the reaction MoO2Cl2(g) + 3 CH3CH(CH3)OH(g) → Mo(s) + 3 CH3C(CH3)O(g) + 2 HCl(g) + 2 H2O(g) | optB88-vdW//rev-vdW-DF2 (remark: this method missed its lab check, putting depositions too far uphill) | electronic energy change of the reaction, ΔE: 2.91 eV | reaction free energy ΔG(T = 200 °C, pi = 1 bar for each gas): 0.30 eV | reaction free energy ΔG(T = 300 °C, pi = 1 bar for each gas): -0.16 eV | reaction free energy ΔG(T = 400 °C, pi = 1 bar for each gas): -0.63 eV